r2SCAN meta-GGA predicts that Ba3Al2N4 [Pnna, no. 52] has a strongest infrared line of 530 cm-1, a strongest infrared line's intensity of 2256 km/mol, a total infrared intensity of 9811 km/mol and a highest polar longitudinal frequency of 716 cm-1.
HSE06 hybrid DFT predicts that Li3PrSb2 [P-3m1, no. 164] has a undoped conductivity over relaxation time (a, 300 K) of 0.32 ×10¹⁸ per Ω m s, a undoped conductivity over relaxation time (a, 600 K) of 1.8 ×10¹⁸ per Ω m s, a undoped conductivity over relaxation time (a, 900 K) of 4.4 ×10¹⁸ per Ω m s, a undoped conductivity over relaxation time (c, 300 K) of 0.75 ×10¹⁸ per Ω m s, a undoped conductivity over relaxation time (c, 600 K) of 3.9 ×10¹⁸ per Ω m s and a undoped conductivity over relaxation time (c, 900 K) of 8.0 ×10¹⁸ per Ω m s.
r2SCAN meta-GGA gives Ti3Ni4Bi4 [I-42m, no. 121] a highest phonon frequency of 272 cm-1, a highest longitudinal phonon frequency at gamma of 272 cm-1, a mean phonon frequency of 170 cm-1, a Debye temperature of the mean phonon frequency of 326 K, a widest phonon gap of 38 cm-1 and a zero point energy of 31.6 meV/atom.
r2SCAN meta-GGA predicts that Sr2LuIrO6 [P21/c, no. 14] has a mean phonon frequency (Sr) of 120 cm-1, a mean phonon frequency (Lu) of 145 cm-1, a mean phonon frequency (Ir) of 206 cm-1 and a mean phonon frequency (O) of 389 cm-1.
r2SCAN meta-GGA predicts that Ru7B3 [P63mc] has a vibrational free energy (50 K) of 51 meV/atom, a vibrational free energy (100 K) of 48 meV/atom, a vibrational free energy (200 K) of 36 meV/atom, a vibrational free energy (298 K) of 15 meV/atom, a vibrational free energy (600 K) of -90 meV/atom and a vibrational free energy (1000 K) of -287 meV/atom.
r2SCAN+rVV10 gives Ba2BiAlSe5 [Cmc21] a volume of 29.6 Å³ per atom.
HSE06 + spin-orbit coupling gives p-type conduction in Y3WB7 [Cmcm, no. 63] a Seebeck coefficient at 300 K (doping 1e+18 per cm³) of -28 μV/K, a Seebeck coefficient at 300 K (doping 1e+19 per cm³) of -27 μV/K, a Seebeck coefficient at 300 K (doping 1e+20 per cm³) of -17 μV/K and a Seebeck coefficient at 300 K (doping 1e+21 per cm³) of 44 μV/K.
r2SCAN meta-GGA gives BaGaH5 [P21, no. 4] a mean phonon frequency (Ba) of 83 cm-1, a mean phonon frequency (Ga) of 136 cm-1 and a mean phonon frequency (H) of 953 cm-1.
r2SCAN+rVV10 predicts that Cs3Tl2Cl9 [R-3c, no. 167] has a rms displacement along one axis at 0 K (Cs) of 0.052 Å, a rms displacement along one axis at 0 K (Tl) of 0.040 Å and a rms displacement along one axis at 0 K (Cl) of 0.066 Å.
r2SCAN meta-GGA predicts that Li2CdSn [Fm-3m] has a resistivity at 300 K of 26.0 μΩ cm.
r2SCAN meta-GGA predicts that Sr3PtO6 [R-3, no. 148] (for T = 300 K) has a frequency below which heat is carried in 100 nm grains (50%) of 56 cm-1 and a frequency below which heat is carried in 100 nm grains (90%) of 142 cm-1.
r2SCAN meta-GGA predicts that CaIn2P2 [P63/mmc, no. 194] has a vibrational free energy (50 K) of 33 meV/atom, a vibrational free energy (100 K) of 29 meV/atom, a vibrational free energy (200 K) of 11 meV/atom, a vibrational free energy (298 K) of -19 meV/atom, a vibrational free energy (600 K) of -150 meV/atom and a vibrational free energy (1000 K) of -384 meV/atom.